r2SCAN meta-GGA gives EuIrGe3 [I4mm] a calculated electronic band gap of 0.00 eV. r2SCAN meta-GGA predicts that LiCaNb2O6F [I-4m2] has a minimum niobium–oxygen bond distance d_min of 1.77 Å, a minimum lithium–oxygen bond distance d_min of 2.11 Å, a minimum niobium–fluorine bond distance d_min of 2.31 Å and a minimum calcium–oxygen bond distance d_min of 2.59 Å. r2SCAN meta-GGA predicts that lithium magnesium orthosilicate [P2_1/c] has a bandgap pressure coefficient α_P of 65.5 meV/GPa, a calculated volume deformation potential of the band gap a_V of -5.96 eV, a calculated volume deformation potential of the minimum direct band gap of -5.96 eV and a hydrostatic bulk modulus of 91.0 GPa. HSE06 hybrid DFT gives Rb3Ag(PO4)2 [P-1] a calculated electronic band gap of 2.15 eV. r2SCAN meta-GGA predicts that MgAl2TiO6 [R3] has an electron mass m* in the basal (ab) plane of 5.3 m_0 and a c-axis electron effective mass of 26 m_0. r²SCAN+rVV10 predicts that In4Se3S [Pmn2_1] has an E_form of -0.52 eV per atom. r²SCAN+rVV10 predicts that Pu3Br3Cl4 [I-43d] has a Pu atomic magnetic moment μ(Pu) of 5.28 Bohr magnetons. r²SCAN shifted to the HSE06 gap gives Mg6Pb2Ge (magnesium lead germanide) [Immm] a refractive index along the a axis at 589 nm of 5.23, an index of refraction for b-polarized light (589 nm) of 5.17 and a refractive index along the c axis at 589 nm of 5.09.